DFT-HSE06 predicts that rhombohedral Ba3SrGa3Al3O12Te (space group R3c) has a computed band-gap energy of 3.33 eV.
DD-r²SCANH with spin-orbit coupling gives tetragonal Ag2MgTe2 (space group P42/nmc) a computed band-gap energy of 1.28 eV.
r²SCAN+U gives Ni2Te3O8 (space group P1) a computed band-gap energy of 2.92 eV.
DFT-HSE06 gives monoclinic Tl3Sc3Te2Se4 (space group C2/m) a computed band-gap energy of 1.02 eV.